At the r2SCAN+rVV10 level, K2Ni(C4O2S2)2·2H2O (space group P21/c, monoclinic) shows a nearest neighbours (H–O) of 0.97 Å, a nearest neighbours (C–O) of 1.22 Å, a nearest neighbours (C–C) of 1.40 Å, a nearest neighbours (C–S) of 1.68 Å, a nearest neighbours (Ni–S) of 2.19 Å and a nearest neighbours (K–O) of 2.64 Å.